At the PET-OMat-S (machine-learned potential) level, Sn₂Ge₆Se₆TeS (space group Imm2, No. 44) shows a highest zone-center phonon frequency of the computed cell of 220.2 cm^-1.

According to SevenNet-l3i5 (machine-learned potential), Zn₃Fe₃Sc₆BC₂ (space group C2/m, No. 12) has a highest zone-center phonon frequency of the computed cell of 839.9 cm^-1 and an excess enthalpy over a mechanical mixture of P4/mmm Sc₂FeZnC and P4/mmm Sc₂FeZnB of -8.760 meV atom⁻¹.

At the PET-MAD-S 1.6 (machine-learned potential) level, Cs₂GeF₂Br₄ (space group I4/mmm, No. 139) shows a highest zone-center phonon frequency of the computed cell of 574.4 cm^-1.

According to PET-OMat-S (machine-learned potential), Tl₂CSe₂S (space group Cc, No. 9) (remark: doubtful: it relaxed to a cell whose proportions differ from the given one's by over 8%) has a highest zone-center phonon frequency of the computed cell of 897.8 cm^-1.

At the PBEsol level, NaAuCo2O4 (space group C2/m) shows a highest zone-center phonon frequency of the computed cell of 654.5 cm^-1.

At the SevenNet-l3i5 (machine-learned potential) level, Au₃AgCs₆I₂ (space group C2, No. 5) shows a highest zone-center phonon frequency of the computed cell of 60.17 cm^-1 and an excess enthalpy over a mechanical mixture of C2/c Cs₃Au₂I and C2/c Cs₃Ag₂I of -1.783 meV atom⁻¹.

At the MACE-MPA-0 (machine-learned potential) level, PtCr₃Zr₈ (space group C222, No. 21) shows a highest zone-center phonon frequency of the computed cell of 177.5 cm^-1.

According to MACE-MPA-0+D3(BJ) (machine-learned potential), BiSbTe₂O₇ (space group C2, No. 5) has a highest zone-center phonon frequency of the computed cell of 668.4 cm^-1.

According to MACE-MPA-0 (machine-learned potential), Co2Ag2CuRu (space group C2/m) has a highest zone-center phonon frequency of the computed cell of 225.9 cm^-1.

According to PET-MAD-S 1.6+D3(BJ) (machine-learned potential), Ba3TaN3 (space group Cmcm) has a highest zone-center phonon frequency of the computed cell of 735.0 cm^-1.

At the PET-OMat-S (machine-learned potential) level, Sn₃Ba₄TeS₁₂ (space group Pm, No. 6) shows a highest zone-center phonon frequency of the computed cell of 318.3 cm^-1 and an excess enthalpy over a mechanical mixture of Pnma BaTeS₃ and Pnma BaSnS₃ of 18.35 meV atom⁻¹.

At the PBEsol level, GaNa₂KH₆ (space group Fm3̄m, No. 225) shows a highest zone-center phonon frequency of the computed cell of 1615 cm^-1.

According to SevenNet-0 (machine-learned potential), BaSrNi2Zn2Ge4 (space group C222) has a highest zone-center phonon frequency of the computed cell of 172.2 cm^-1 and an excess enthalpy over a mechanical mixture of I4̄m2 SrNiZnGe₂ and I4̄m2 BaNiZnGe₂ of 3.056 meV atom⁻¹.

According to SevenNet-l3i5 (machine-learned potential), Sn₄Te₃Se (space group Pm3̄m, No. 221) has a highest zone-center phonon frequency of the computed cell of 74.73 cm^-1.

According to optB88-vdW, Li₃NaS₄ (space group C222, No. 21) has a highest zone-center phonon frequency of the computed cell of 492.6 cm^-1.

At the PBEsol level, InTlKF₇ (space group Amm2, No. 38) shows a highest zone-center phonon frequency of the computed cell of 517.9 cm^-1.

At the PET-MAD-S 1.6 (machine-learned potential) level, WRb₂ClI₅ (space group I4mm, No. 107) shows a highest zone-center phonon frequency of the computed cell of 299.1 cm^-1.

At the r2SCAN+D3(BJ)-ATM level, Ga₂LuLaO₆ (space group R32, No. 155) shows a highest zone-center phonon frequency of the computed cell of 730.8 cm^-1.

According to PBEsol, Hf₂SiGeO₈ (space group I4̄m2, No. 119) has a highest zone-center phonon frequency of the computed cell of 978.2 cm^-1 and an excess enthalpy over a mechanical mixture of I41/amd HfSiO₄ and I41/amd HfGeO₄ of 6.352 meV atom⁻¹.

At the SevenNet-l3i5 (machine-learned potential) level, Zn₃Fe₃Sc₆B₂C (space group C2/m, No. 12) shows a highest zone-center phonon frequency of the computed cell of 860.5 cm^-1.

According to HSE06, Tl₃Ag₂NaS₆ (space group C2/m, No. 12) has a highest zone-center phonon frequency of the computed cell of 263.6 cm^-1.

At the MACE-MPA-0 (machine-learned potential) level, Pt₂Cu₂RuTa (space group Imm2, No. 44) shows a highest zone-center phonon frequency of the computed cell of 333.5 cm^-1.

At the r2SCAN level, Hg₃BeTe₂S₂ (space group Cmm2, No. 35) shows a highest zone-center phonon frequency of the computed cell of 545.8 cm^-1.

At the SevenNet-l3i5 (machine-learned potential) level, PtPd₂Co₂Fe (space group Cm, No. 8) shows a highest zone-center phonon frequency of the computed cell of 291.7 cm^-1.